Calculated properties

Nb(CH2)(CH3)2Cl2 + OH abstraction channel of the gas-phase O + Nb(CH3)3Cl2 reaction
functional: ωB97M-V//ωB97X-D3(BJ)
remark: this method missed its lab check on activation energies
activation enthalpy ΔH‡ at 298 K for the triplet pathway from isolated reactants: 14.0 kJ mol⁻¹

gas-phase Al(CH3CH(CH3)O)(CH3)2 + CH3CH2OH → Al(CH3CH2O)(CH3)2 + CH3CH(CH3)OH
functional: PBE0-D3(BJ)//ωB97X-D3(BJ)
remark: the same calculation in ωB97M-V missed its lab check on activation energies; the saddle lies below the separated products
activation enthalpy at 298 K relative to the separated reactants on the singlet surface: -72.0 kJ mol⁻¹

gas-phase reaction of Ti(CH3)Cl3 with CH3CH(CH3)OH to form Ti(CH3CH(CH3)O)Cl3 by proton transfer and CH4 elimination
functional: r2SCAN-D4//ωB97X-D3(BJ)
remark: the same calculation in ωB97M-V missed its lab check on activation energies
activation enthalpy at 298 K relative to the separated reactants on the singlet surface: 8.0 kJ mol⁻¹

gas-phase formation of WBrCl5 and HCl from WCl6 and HBr by protonolysis
functional: r2SCAN-D4//ωB97X-D3(BJ)
remark: the same calculation in ωB97M-V missed its lab check on activation energies
activation enthalpy at 298 K relative to the separated reactants on the singlet surface: 114.9 kJ mol⁻¹

gas-phase reaction NiBr2 + H2 → NiHBr + HBr
functional: CCSD(T)//PBE0-D3(BJ)
remark: not checked against measurements; the saddle lies below the separated products; the program warned about an electronic state; a large T1 diagnostic; oxidative addition wasn't searched
ΔH‡ (298 K), one step, relative to separated reactants: 124.8 kJ mol⁻¹

metathesis reaction SiHCl3 + SnCl4 → SiCl4 + SnHCl3 in the gas phase
functional: r2SCAN-D4//ωB97X-D3(BJ)
remark: not checked against measurements
activation enthalpy at 298 K relative to the separated reactants on the singlet surface: 133.4 kJ mol⁻¹

the gas-phase ligand exchange Al(CH3)2Cl + SiF4 → Al(CH3)ClF + SiF3CH3
functional: CCSD(T)//ωB97X-D3(BJ)
remark: not checked against measurements
activation enthalpy at 298 K relative to the separated reactants on the singlet surface: 48.0 kJ mol⁻¹

gas-phase formation of MoO2(CH3CH2O)Br and HBr from MoO2Br2 and CH3CH2OH by protonolysis
functional: PBE0-D3(BJ)//ωB97X-D3(BJ)
remark: the same calculation in ωB97M-V missed its lab check on activation energies
activation enthalpy at 298 K relative to the separated reactants on the singlet surface: 22.8 kJ mol⁻¹

the gas-phase protolysis CrO2Cl2 + (CH3)3CNH2 → CrO2((CH3)3CNH)Cl + HCl
functional: ωB97M-V//ωB97X-D3(BJ)
remark: this method missed its lab check on activation energies
activation enthalpy at 298 K relative to the separated reactants on the singlet surface: 38.6 kJ mol⁻¹

metathesis reaction Pt(CH3)2(CO)2 + AlH3 → PtH(CH3)(CO)2 + AlH2(CH3) in the gas phase
functional: CCSD(T)//ωB97X-D3(BJ)
remark: not checked against measurements; a lower saddle may exist; its basis overbinds saddles with such heavy atoms, so the barrier is probably too low
activation enthalpy at 298 K relative to the separated reactants on the singlet surface: -31.6 kJ mol⁻¹

the gas-phase protolysis MoO2(acac)2 + HI → MoO2(acac)I + Hacac, Hacac: acetylacetone (enol), acac: acetylacetonate
functional: ωB97M-V//ωB97X-D3(BJ)
remark: this method missed its lab check on activation energies
activation enthalpy at 298 K relative to the separated reactants on the singlet surface: 52.1 kJ mol⁻¹

vapor-phase abstraction reaction of (ethylbenzene)(1,3-butadiene)ruthenium with F to Ru(cyclo[C(CHCH3)CHCHCHCHCH])(CH2CHCHCH2) + HF, PhEt: ethylbenzene
functional: r2SCAN-D4//ωB97X-D3(BJ)
remark: the same calculation in ωB97M-V missed its lab check on activation energies
ΔH‡ (298 K, doublet path, vs. separated reactants): -205.2 kJ mol⁻¹

the gas-phase protolysis Sn(CH3)4 + HI → Sn(CH3)3I + CH4
functional: r2SCAN-D4//ωB97X-D3(BJ)
remark: the same calculation in ωB97M-V missed its lab check on activation energies
activation enthalpy at 298 K relative to the separated reactants on the singlet surface: 57.3 kJ mol⁻¹

gas-phase formation of Mo(CH3O)I3 and HI from MoI4 and CH3OH by protonolysis
functional: PBE0-D3(BJ)//ωB97X-D3(BJ)
remark: the same calculation in ωB97M-V missed its lab check on activation energies; the saddle lies below the separated products
activation enthalpy ΔH‡ at 298 K for the triplet pathway from isolated reactants: 25.2 kJ mol⁻¹

metathesis reaction SiH2ClCH3 + BH3 → SiH3Cl + BH2CH3 in the gas phase
functional: CCSD(T)//ωB97X-D3(BJ)
remark: not checked against measurements
activation enthalpy at 298 K relative to the separated reactants on the singlet surface: 61.7 kJ mol⁻¹

the gas-phase protolysis Sc(MeCp)3 + N2H4 → Sc(NH2NH)(MeCp)2 + MeCpH, MeCpH: 1-methylcyclopentadiene
functional: ωB97M-V//ωB97X-D3(BJ)
remark: this method missed its lab check on activation energies
activation enthalpy at 298 K relative to the separated reactants on the singlet surface: 21.2 kJ mol⁻¹

gas-phase abstraction Sc(MeCp)3 + OH → Sc(cyclo[C(CH2)CHCHCHCH])(MeCp)2 + H2O
functional: r2SCAN-D4//ωB97X-D3(BJ)
remark: the same calculation in ωB97M-V missed its lab check on activation energies; the saddle lies below the separated products
ΔH‡ (298 K, doublet path, vs. separated reactants): -203.1 kJ mol⁻¹

the gas-phase protolysis SiH2I2 + (CH3)3CNH2 → SiHI2NHC(CH3)3 + H2
functional: PBE0-D3(BJ)//ωB97X-D3(BJ)
remark: the same calculation in ωB97M-V missed its lab check on activation energies
activation enthalpy at 298 K relative to the separated reactants on the singlet surface: 115.9 kJ mol⁻¹

gas-phase reaction of IrCl3 with HN(CH3)2 to form Ir(N(CH3)2)Cl2 by proton transfer and HCl elimination
functional: ωB97M-V//ωB97X-D3(BJ)
remark: this method missed its lab check on activation energies; strong spin-orbit coupling is left out
activation enthalpy ΔH‡ at 298 K for the triplet pathway from isolated reactants: -29.4 kJ mol⁻¹

metathesis reaction W(CH3)6 + Si2H6 → WH(CH3)5 + CH3SiH2SiH3 in the gas phase
functional: r2SCAN-D4//ωB97X-D3(BJ)
remark: not checked against measurements
activation enthalpy at 298 K relative to the separated reactants on the singlet surface: 54.9 kJ mol⁻¹

gas-phase formation of RuO(OOH)F3 and HF from RuOF4 and H2O2 by protonolysis
functional: r2SCAN-D4//ωB97X-D3(BJ)
remark: the same calculation in ωB97M-V missed its lab check on activation energies
activation enthalpy at 298 K relative to the separated reactants on the singlet surface: -26.6 kJ mol⁻¹

gas-phase insertion Pt(MeCp)(CH3)3 + SiHCl → Pt(SiHClCH3)(MeCp)(CH3)2
functional: ωB97M-V//ωB97X-D3(BJ)
remark: this method missed its lab check on activation energies
activation enthalpy at 298 K relative to the separated reactants on the singlet surface: 17.4 kJ mol⁻¹

gas-phase formation of Ge(NH2)4 and H2 from GeH(NH2)3 and NH3 by protonolysis
functional: r2SCAN-D4//ωB97X-D3(BJ)
remark: the same calculation in ωB97M-V missed its lab check on activation energies
activation enthalpy at 298 K relative to the separated reactants on the singlet surface: 139.0 kJ mol⁻¹

gas-phase formation of Re(HCOO)F5 and HF from ReF6 and HCOOH by protonolysis
functional: PBE0-D3(BJ)//ωB97X-D3(BJ)
remark: the same calculation in ωB97M-V missed its lab check on activation energies; strong spin-orbit coupling is left out
ΔH‡ (298 K, doublet path, vs. separated reactants): 41.0 kJ mol⁻¹